At the RPA+ on r2SCAN's orbitals level, F migration by the vacancy mechanism in Al2O3 (corundum, on O's site, paired with a vacancy of O, charge +1) (remark: At the highest saddle the closed shell isn't the lowest electronic state; this method missed its lab check) shows an E$_{mig}$ for diffusion in three dimensions of 4.82 eV. According to r²SCAN, interstitial iron diffusion in ZnO (q=+2, unpaired electrons: 4) (remark: this method missed its lab check) has a migration energy barrier E$_{m}$ within the (0 0 1) plane of 0.29 eV. According to RPA+ on r2SCAN's orbitals, vacancy-assisted diffusion of substitutional fluorine on oxygen sites in HfSiO$_{4}$ (zircon-type, q=+3) (remark: The guest and the vacancy have formal charges of one sign, so they may repel, and be kept together only by the definition; The r2SCAN search in 324 sites also met a path whose top is at only about 1.7 eV; this method missed its lab check) has an E$_{mig}$ for diffusion in three dimensions of 2.39 eV. According to RPA+ on r2SCAN's orbitals, interstitial lanthanum diffusion in HfO$_{2}$ (monoclinic, q=+3) (remark: In r2SCAN a form with the displaced host atom further from the guest, or the host further rearranged, lies up to 0.1 eV below the lowest compact form; this method missed its lab check) has a migration barrier along [1 1 0] of 2.09 eV. At the r²SCAN level, interstitial arsenic diffusion in SnO$_{2}$ [P4$_{2}$/mnm, No. 136] (rutile, q=+5) shows a migration barrier along [0 0 1] of 0.94 eV and an upper bound for the barrier height of long-range 3-D migration of 1.83 eV. At the RPA+ on r2SCAN's orbitals level, vacancy-assisted diffusion of substitutional boron on carbon sites in C (diamond-cubic, q=-2, unpaired electrons: 1) (remark: The program warned of lost_moment; this method missed its lab check) shows an E$_{mig}$ for diffusion in three dimensions of 3.53 eV. According to r²SCAN, interstitial tungsten diffusion in ZrSiO$_{4}$ [I4$_{1}$/amd, No. 141] (zircon-type, q=+2, unpaired electrons: 2) (remark: If the spin changes on the way, to 0 unpaired electrons, the barrier in r2SCAN could be as low as 0.99 eV; If the spin changes on the way, to 0 unpaired electrons, the barrier in HSE06 could be as low as 1.05 eV) has a migration barrier along [0 0 1] of 1.16 eV and an upper bound for the barrier height of long-range 3-D migration of 3.51 eV. At the r²SCAN level, vacancy-assisted diffusion of substitutional germanium on cobalt sites in CoSi$_{2}$ [Fm$\bar{3}$m, No. 225] (fluorite-type) (remark: In r2SCAN the search met a form with two or more host atoms on other elements' sites, 1.7 eV under the path's top) shows a barrier to long-range migration in three dimensions of 2.85 eV. According to HSE, As migration by the interstitial mechanism in GaP (zinc-blende, charge -1) has an E$_{mig}$ for diffusion in three dimensions of 1.08 eV. According to r2SCAN+U on a learned potential's paths, Zn migration by the vacancy mechanism in Zn2MnTa2O8 [C2/c] (charge: 2, path: the easiest) has a migration barrier of 0.72 eV. At the r²SCAN level, interstitial zinc diffusion in Y$_{2}$O$_{3}$ (bixbyite, q=0) (remark: In r2SCAN a form with the displaced host atom further from the guest, or the host further rearranged, lies up to 0.4 eV below the lowest compact form; this method missed its lab check) shows an E$_{mig}$ for diffusion in three dimensions of 0.26 eV. At the r²SCAN level, Sb migration by the interstitial mechanism in InP (zinc-blende, charge +3) shows an E$_{mig}$ for diffusion in three dimensions of 0.83 eV.